Compound  Space group  Method  Mean distance from Mn to its 4 nearest neighbours [Å]  Mean distance from Rh to its 4 nearest neighbours [Å]
La₂MnRh₄B₄  C2/m  r2SCAN  2.142  2.164